Calculated properties

## amorphous InGaZnO4 of low density (5.53 g/cm³), In atom (bonded to 5 O; 3.77 Å from the defect) at an O vacancy (charge +2; the missing O was bonded to 2 In, 1 Ga and 1 Zn; nearest metals Zn at 2.2 Å, In at 2.5 Å, In at 2.6 Å, Ga at 3.0 Å and Ga at 3.3 Å)
HSE06 on r²SCAN geometries results
remark: such values missed their lab check, which had only other elements; a learned potential made the glass; includes a lasting rearrangement of the glass
QCC C_Q for In-115: 336 MHz

## non-crystalline In–Ga–Zn oxide with [In]:[Ga]:[Zn] = 2:1:1, In atom (neighbours O at 2.10, 2.12, 2.12, 2.23, 2.42 and 2.52 Å; nearest metal Zn at 3.27 Å; 3.18 Å from the defect) at interstitial H (charge +1; as a hydroxyl; nearest metals Zn at 2.5 Å, In at 2.7 Å, In at 2.8 Å, In at 3.2 Å and In at 3.2 Å)
r2SCAN results
remark: such values missed their lab check, which had only other elements; a learned potential made the glass
QCC C_Q for In-115: -127 MHz
electric field gradient asymmetry parameter: 0.77